Simulation summary

Compound; Space group; System; Method; Result
rhombohedral Cu2InO6Sb; No. 146; -; TASK; highest spin magnetic moment among all atomic sites 0.712 Bohr magnetons
PdRuF6; R-3; -1% biaxial strain in the (0001) plane; r²SCAN; "highest spin magnetic moment among all atomic sites 1.397 Bohr magnetons; strain energy 0.359 meV/atom; average in-plane stress (tensile positive) -0.492 GPa"
CoCr2SnO6; R3; -; r2SCAN+rVV10; highest spin magnetic moment among all atomic sites 2.588 Bohr magnetons
hexagonal Cl3Pu; No. 176; +4.5% biaxial strain in the (0001) plane; WC; highest spin magnetic moment among all atomic sites 4.865 Bohr magnetons
orthorhombic MgO3V; No. 63; -0.8% biaxial strain in the (100) plane; revTPSS; highest spin magnetic moment among all atomic sites 0.971 Bohr magnetons
tetragonal FeTe4Zn3; No. 111; -; HISS; highest spin magnetic moment among all atomic sites 3.684 Bohr magnetons
tetragonal F6MoSr; No. 87; -2% uniaxial strain along [110]; r²SCAN; "highest spin magnetic moment among all atomic sites 1.261 Bohr magnetons; longitudinal stress in uniaxial tension (+) or compression (−) -0.513 GPa"
tetragonal FeMn4; No. 87; on the lattice of FeNi4; HSE06; highest spin magnetic moment among all atomic sites 3.654 Bohr magnetons